DFT results

Task: estimate the r2SCAN result for AuGe2La5 [I4/mcm].
Answer: formation energy -0.74 eV/atom

Q: What does r2SCAN give for Cu2La2O5 [C2/m]?
A: The T_ord (mean field) is 411 K, the Θ_CW is -314 K, the spin-wave bandwidth is 353 meV and the maximum magnon propagation speed is 210 km/s.

Task: estimate the r2SCAN result for Zr6CuZn5 [Immm].
Answer: plasma frequency ω_p 2.85 eV, square root of the mean-square Fermi velocity 3.14 ×10⁵ m/s, ρ_0 × λ 19.9 ×10⁻¹⁶ Ω m², minimum plasma energy ħω_p 2.60 eV, plasma frequency along the direction where it is highest 3.00 eV and product of resistivity and electron mean free path along the most favourable axis 18.2 ×10⁻¹⁶ Ω m²

Q: What does r²SCAN+rVV10 give for Cl2ILa [P2_1/m]?
A: The electron density-of-states effective mass is 16 mₑ, the effective density of states for electrons at room temperature is 1.6e+21 cm^-3, the CB1–CB2 separation is 0.00 eV, the m_h* is 2.1 mₑ, the hole density-of-states effective mass is 3.1 mₑ and the N_v at room temperature is 1.4e+20 cm^-3.

Q: What does r²SCAN+rVV10 give for Cl8Pb2PuTl [Pmmm]?
A: The hole eff. mass (a direction) is 3.3 mₑ.

Task: estimate the r²SCAN+rVV10 result for Rb3UNp3S8 [R-3m].
Answer: electron density-of-states effective mass 9.1 mₑ, effective density of states for electrons at room temperature 6.9e+20 cm^-3, CB1–CB2 separation within the CBM spin channel 0.16 eV, ΔE from CBM to opposite-spin CBM 0.99 eV, m_h* 1.3 mₑ and hole density-of-states effective mass 1.8 mₑ

Task: estimate the r2SCAN result for Ta3Cr2Ru [P4/mmm].
Answer: mean Ta Bader volume 15.2 Å^3, mean Cr Bader volume 13.1 Å^3 and mean Ru Bader volume 18.3 Å^3

Task: estimate the r2SCAN result for S4Sc2Sr [Cmcm].
Answer: formation energy -2.29 eV/atom

Q: What does r2SCAN give for AgAsOS [P21]?
A: The m_h* along b is 0.63 mₑ, the hole eff. mass (4° from bc-plane normal) is 1.1 mₑ and the effective mass of holes at 4° to the c-axis is 16 mₑ.

Q: What does r²SCAN + SOC give for CsF6K2Sb [R3]?
A: The valence-band spin splitting is 2 meV and the conduction-band spin splitting Δ_c is 0.00 meV.

Task: estimate the r²SCAN+rVV10 result for C24H32CdN4O14S2 [P-1].
Answer: first-neighbor distance r(O–S) 1.46 Å and first-neighbor distance r(Cd–O) 2.29 Å

Task: estimate the r²SCAN+U result for Zn3CoFe8O16 [P-4m2].
Answer: splitting between the top valence band and the next same-spin band 0.22 eV

Q: What does r²SCAN+U+rVV10 shifted to the HSE06 gap give for Cl5MnNp [C2/c]?
A: The refractive index n along [010] at λ = 589 nm is 1.71, the refractive index (589 nm, 16° from c) is 1.73 and the index of refraction at 589 nm along a principal axis tilted 45° from a is 1.76.

Q: What does r2SCAN give for FeIrNb6 [Pm-3]?
A: The shear modulus μ is 90.0 GPa, the E-modulus is 235 GPa, the Poisson's ratio is 0.31, the theoretical density is 9.92 g/cc, the incompressibility K is 204 GPa and the universal elastic anisotropy index is 0.65.

Task: estimate the r²SCAN+rVV10 result for Cl2Pb3Te2 [C2/m].
Answer: DOS-weighted average of E − E_VBM over occupied Te 5p states -1.78 eV, chlorine 3p occupation number per atom 5.5 and DOS-weighted average of E − E_VBM over occupied Cl 3p states -3.51 eV

Task: estimate the r2SCAN result for CaPt2Y [Amm2].
Answer: average Bader charge of Ca 1.38 e, average Bader charge of Y 1.77 e and average Bader charge of Pt -1.57 e

Q: What does r2SCAN give for Cd2Cl2HgO2 [C2/m]?
A: The electric field gradient V_zz at Cl is 3.65 ×10²¹ V/m², the asymmetry parameter of the electric field gradient at Cl is 0.78, the magnitude of the Cl quadrupole coupling constant is 7.22 MHz and the highest pure quadrupole resonance frequency of chlorine is 3.96 MHz.

Q: What does r2SCAN give for GeHfPd6 [Cmmm]?
A: The C44 is 74.8 GPa, the C55 is 100 GPa and the C66 is 87.7 GPa.

Task: estimate the r2SCAN result for AgZnF3 [Pm-3m].
Answer: silver 4d occupation number per atom 10, DOS-weighted average of E − E_VBM over occupied Ag 4d states -0.73 eV, zinc 3d occupation number per atom 9.9, DOS-weighted average of E − E_VBM over occupied Zn 3d states -3.27 eV, fluorine 2p occupation number per atom 5.8 and DOS-weighted average of E − E_VBM over occupied F 2p states -3.31 eV

Task: estimate the HSE06 result for KSnS3 [P-1].
Answer: computed band gap 2.30 eV

Task: estimate the r²SCAN+U result for Ba2CaCr2O6 [I4/mmm].
Answer: Néel temperature T_N 49 K, T_ord (mean field) 79 K, Θ_CW 68 K, spin-wave bandwidth 28 meV, maximum magnon propagation speed 1.4 km/s and lowest magnon velocity 0.73 km/s

Task: estimate the r²SCAN+rVV10 result for BiCa2Sn [P4/mmm].
Answer: plasma frequency ω_p 6.41 eV, square root of the mean-square Fermi velocity 11.1 ×10⁵ m/s, ρ_0 × λ 13.9 ×10⁻¹⁶ Ω m², minimum plasma energy ħω_p 3.01 eV, plasma frequency along the direction where it is highest 7.56 eV and product of resistivity and electron mean free path along the most favourable axis 10.2 ×10⁻¹⁶ Ω m²

Task: estimate the r²SCAN+rVV10 result for RbTbSeS [R3m].
Answer: formation energy -2.11 eV/atom

Task: estimate the r2SCAN result for AlPd2SbTi2 [I-42d].
Answer: B/G ratio 2.37, longitudinal wave speed c_L 5.51 km/s, shear-wave speed c_s 2.86 km/s, Debye velocity 3.20 km/s, characteristic Debye temperature Θ 359 K and minimum lattice thermal conductivity κ_min 0.89 W/(m K)

Q: What does HSE06 give for ordered Ta0.5Nb1.5Se [C2/m]?
A: The computed band gap is 0.00 eV.

Q: What does r2SCAN give for Mn12P3Si [P1]?
A: The mean Mn Bader volume is 12.0 Å^3, the mean Si Bader volume is 15.9 Å^3 and the mean P Bader volume is 16.7 Å^3.

Task: estimate the r2SCAN result for CoPt [P4/nmm].
Answer: Co 3d PDOS at E_F (states/eV/Co atom) 1.03 and Pt 5d PDOS at E_F (states/eV/Pt atom) 0.47

Task: estimate the r2SCAN result for Co2PtSc3 [P4/mmm].
Answer: real part of the relative permittivity at 633 nm 3.9 and imaginary relative permittivity (2nk) at 633 nm 16

Q: What does r2SCAN give for Al8ErFe4 [I4/mmm]?
A: The average volume per atom is 14.5 Å³/atom.

Q: What does r²SCAN+U+rVV10 give for In3Cr2Cl7 [C2/m]?
A: The average volume per atom is 25.0 Å³/atom.

Q: What does HSE06 give for Li3CuU2Se6 [P-1]?
A: The computed smallest direct gap is 2.04 eV.

Task: estimate the r2SCAN result for Ir6MnTi5 [Immm].
Answer: shear modulus μ 101 GPa, E-modulus 264 GPa, Poisson's ratio 0.31, theoretical density 13.6 g/cc, incompressibility K 234 GPa and universal elastic anisotropy index 0.20